C15H16AlN3O (space group P-1) was studied in r2SCAN+rVV10, where its energy separation between the two highest valence bands equals 0.05 eV.

Within r2SCAN+rVV10, Cl6 K2 Na3 Tl1 (space group C2/m, No. 12) is found to have an energy separation between the two highest valence bands of 1.05 eV.

C2H8ClNS (space group P21/c, No. 14) was studied in r2SCAN+rVV10, where its energy separation between the two highest valence bands equals 0.00 eV.

Within r2SCAN+rVV10, magnesium indium selenide (space group R-3m, No. 166) is found to have an energy separation between the two highest valence bands of 0.00 eV.

Within r2SCAN+rVV10, Cs2 Mg2 Sn1 Te4 (space group C2/m, No. 12) is found to have an energy separation between the two highest valence bands of 1.00 eV.

Within r2SCAN+rVV10, C22H20N4O6 (space group P-1) is found to have an energy separation between the two highest valence bands of 0.02 eV.

Au1 P1 Rb1 (space group Cmce, No. 64) was studied in r2SCAN+rVV10, where its energy separation between the two highest valence bands equals 0.00 eV.

Li2 S6 Sc2 Zr1 (space group C2/m, No. 12) was studied in DFT (r2SCAN), where its energy separation between the two highest valence bands equals 0.00 eV.

Within DFT (r2SCAN), Ag1 La5 S8 (space group I-4, No. 82) is found to have an energy separation between the two highest valence bands of 0.49 eV.

BaSrTa2O7 (space group Immm) was studied in DFT (r2SCAN), where its energy separation between the two highest valence bands equals 0.02 eV.

C5H4LiNO3S (space group P-1, No. 2) was studied in r2SCAN+rVV10, where its energy separation between the two highest valence bands equals 0.01 eV.

Cs2 Se5 (space group C2/m, No. 12) was studied in r2SCAN+rVV10, where its energy separation between the two highest valence bands equals 0.35 eV.